## TlAgSe (P4/nmm)
TPSS results
remark: doubtful: it includes the strain energy of another functional's geometry
E_form: -0.24 eV atom⁻¹
observed: TlAgSe (phase not stated): formation enthalpy -74.3 kJ/mol, or -0.257 eV/atom (298 K, EMF)

## CdZn4Se4Te (R3m)
MACE-MPA-0+D3(BJ) (machine-learned potential) results
E_form: -0.56 eV atom⁻¹

## Mo3S5Se (P3m1)
r²SCAN+D3(BJ) results
E_form: -1.00 eV atom⁻¹

## ScInS2 (R-3m)
SCAN+rVV10 results
E_form: -1.55 eV atom⁻¹

## Ta2Si (I4/mcm)
SG4 results
E_form: -0.66 eV atom⁻¹
observed: formation enthalpy -125.5 kJ/mol (298 K)

## MgRh6Pd (C2/m)
r2SCAN meta-GGA results
remark: doubtful: it includes the strain energy of another functional's geometry
E_form: -0.08 eV atom⁻¹

## AlFeO3 (R3c)
DFT (PBEsol) results
remark: not the ground state
E_form: -2.11 eV atom⁻¹

## Co4Pd (R-3m), spins ferromagnetic
optB88-vdW results
E_form: 0.09 eV atom⁻¹